At the DFT-r2SCAN level, Ti substituting for Si at the asymmetric 82° grain boundary (-1 3 -2)/(-1 0 1) in C54 TiSi2 (lowest arrangement found, 9.93 antisite atoms per nm², with a the shortest axis and c the longest) (remark: not checked against measurements; a lower structure may exist; may depend on the cell's size) shows a per-antisite average segregation energy relative to a bulk TiSi₂ substitutional site (negative values favour segregation) of -1.36 eV.